Simulation summary

Task: estimate the DFT (LDA) result for a sheet of Sn₄Se₃S₅ (remark: doubtful: the cell and its end members may not have kept one structure).
Answer: energy of mixing from SnS2 and SnSe2 as such sheets 5.278 meV/atom